atomic O adsorbed on Ru(0001) precovered with 1.3 dmbd per nm², 1.59 nm² cell, dmbd: 2,3-dimethylbutadiene
functional: optB88-vdW//rev-vdW-DF2
remark: the same calculation in rev-vdW-DF2 missed its lab check on clean surfaces; the clean surface's cell may differ in width
ΔE<sub>ads</sub> relative to the clean surface (positive = weaker adsorption): -0.07 eV

HI on O/Mo(110) at an O precoverage of 10.7 atoms/nm², 1.12 nm² cell
functional: optB88-vdW//rev-vdW-DF2
remark: the same calculation in rev-vdW-DF2 missed its lab check on clean surfaces; an adsorbed state may be short-lived; the layer has a lower arrangement that the search missed
ΔE<sub>ads</sub> relative to the clean surface (positive = weaker adsorption): 0.03 eV